According to DD-r²SCAN, a Sc substitutional on Hf (ScHf) in monoclinic HfO2 (M_tot = 1 μ_B at q = 0, M_tot = 0 μ_B at q = -1) (remark: the same atoms are lower as another defect) has a ΔQ (0/-1) of 3.10 amu^½ Å and a maximum ionic displacement between the 0 and -1 charge states of 0.16 Å.